| crystal | space group | system | functional | remark | result | measured |
|---|---|---|---|---|---|---|
| tetragonal Y2BiO2 | I4/mmm | neutral Y interstitial, pure-element reservoirs, 25-atom supercell | PBEsol | doubtful: it includes the strain energy of another functional's geometry | defect formation energy 3.29 eV | - |
| rhombohedral HfSiC2(11-20) surface | R3m | 8.2 Å slab | PBE | - | electron affinity 2.98 eV | - |
| AgInGe2O6 | R-3 | (11-20) surface, 7.8 Å film | MACE-MPA-0 (machine-learned potential) | - | surface energy 0.44 J/m2 | - |
| orthorhombic InCl(001) surface | Cmcm | 15.8 Å slab | PBE | - | electron affinity 3.33 eV | - |
| rhombohedral ordered Ge1.5Si1.5N4 | R3 | neutral N monovacancy (next to 1 Ge and 2 Si), pure-element reservoirs, 28-atom supercell | PBEsol | doubtful: it includes the strain energy of another functional's geometry | defect formation energy 4.01 eV | - |
| monoclinic ordered PbSe0.8Te0.2 | C2/m | - | PET-OMat-S (machine-learned potential) | - | volume 31.1 Å³/atom | - |
| monoclinic ordered ZrMo0.5W1.5N3 | Cm | - | r2SCAN | - | energy of formation -0.76 eV/atom | - |
| diamond (C) | - | (110)-oriented surface, H-terminated 3.8 Å slab | r2SCAN | - | electron affinity 0.73 eV | - |
| GeSi3 | R-3m | neutral Ge vacancy, 32-atom cell, Si-rich | PET-OMat-S (machine-learned potential) | - | defect formation energy 2.92 eV | - |
| WS2 | - | neutral S vacancy in a sheet, 36-atom cell, W-rich | PBE | doubtful: it includes the strain energy of another functional's geometry | defect formation energy 1.45 eV | - |
| cubic ordered PbTe0.25Se0.75 | Pm-3m | - | WC | doubtful: it includes the strain energy of another functional's geometry | energy of mixing from PbTe and PbSe in the Fm-3m structure 28.61 meV/atom | - |
| hexagonal Re3As2S3 | P-62m | neutral antisite S on the Re sublattice, simulation box of 24 atoms | PBEsol | - | mean outward shift of the defect site's first shell of neighbours 0.070 Å; largest shift of a host atom 0.138 Å | - |
| w-BN(10-10) surface | P63mc | 11.0 Å slab | non-SCC DFTB+LJ (tight binding) | - | calculated band gap 4.32 eV | bulk BN (hexagonal, P63/mmc): band gap 5.95 eV (single crystal, direct, estimated from experiment) |
| orthorhombic TiTaGe2 | Amm2 | - | LDA | without LO-TO splitting | top optical phonon 320 cm-1 | - |
| monoclinic Tl6Al2Ga4S3Se9 | Cm | - | PBE+D3(BJ) | - | volume 27.0 Å³/atom | - |
| InAl3As4 | Amm2 | neutral In-on-As antisite (next to 4 Al), 32-atom cell | PBE | - | mean outward shift of the defect site's first shell of neighbours 0.164 Å; largest shift of a host atom 0.246 Å | - |